Calculated properties

Within DFT-r2SCAN, Cs2NaCoC6N6 in Fm-3m (+1.2% biaxial strain in the (001) plane) (remark: doubtful) is found to have an electron effective mass of 6.62 electron masses.